Simulation summary

crystal, case, method, remark, result
Ge (Fd-3m) with Te on 1.56% of the Ge sites (6.8×10²⁰ cm⁻³), "periodic array of neutral dopants, at the undoped r2SCAN lattice, no spin-orbit coupling, conduction band edge taken at L", HSE06 on r2SCAN geometries, not checked against measurements, number of free electrons per dopant 2
"2H-WS2:Br (P63/mmc, 6.25% S-site substitution, [Br] = 2.3×10²¹ cm⁻³)", "bulk layered crystal, periodic array of neutral dopants, at the undoped r2SCAN+rVV10 lattice, no spin-orbit coupling", HSE06 on r2SCAN+rVV10 geometries, not checked against measurements; one dopant per cell can't show mixed charge states, number of free electrons per dopant 1
2H-stacked WS2 (P63/mmc) in which bromine substitutes for 1.56% of the sulfur atoms (impurity density 5.7×10²⁰ cm⁻³), "bulk layered crystal, periodic array of neutral dopants, at the undoped r2SCAN+rVV10 lattice, no spin-orbit coupling", r2SCAN on r2SCAN+rVV10 geometries, not checked against measurements; one dopant per cell can't show mixed charge states, number of free electrons per dopant 1
"Al-substituted R3m InGaZnO4 (Zn-site fraction 6.25%, dopant density 7.7×10²⁰ cm⁻³)", "crystal with Ga and Zn in separate layers, periodic array of neutral dopants, at the undoped r2SCAN lattice, no spin-orbit coupling", r²SCAN, not checked against measurements, number of free electrons per dopant 1
4H-SiC (space group P6₃mc) in which As replaces 2.78% of the C atoms (1.3×10²¹ cm⁻³), "periodic array of neutral dopants, site beside 4 Si (hexagonal), at the undoped r2SCAN lattice, site symmetry 3m, no spin-orbit coupling", r²SCAN, "not checked against measurements; another form is close in energy, and other methods may prefer it", number of free electrons per dopant 1
"Te-doped GaAs (F-43m, 6.25% of As sites substituted, 1.4×10²¹ cm⁻³)", "periodic array of neutral dopants, at the undoped r2SCAN lattice, no spin-orbit coupling", HSE06 on r2SCAN geometries, not checked against measurements, number of free electrons per dopant 1; theoretical band gap of the undoped host 1.300 eV